First-principles data

hydroxylated (101) face of α-cristobalite SiO2 with 4.9 OH nm⁻² present as single silanols, band of the Si-O stretch of O bonded to Hf and Si (mixed with the Hf-O stretch of O bonded to Hf and Si; one mode per cell) at the reacting site after the step O-H* + Hf(MeCp)2Me(OMe) → O-Hf(MeCp)Me(OMe)* + MeCpH, cell covering 1.6 square nanometres by DFT-PBEsol (remark: not checked against measurements; the product may have lower forms; rough, from few k-points) -> IIR per cell (in-plane, x + y) 190 km/mol
uncovered (111) face of rhodium, band of the in-plane vibration of H bonded to three Rh (the lower in wavenumber of 2 such; 2 modes per cell) at the reacting site after the step H2 → H* + H* (H2 dissociates at a bond to H), cell covering 1.0 square nanometres by DFT-PBEsol (remark: not checked against measurements; the product may have lower forms) -> IIR per cell (E ⊥ surface) 0.0 km/mol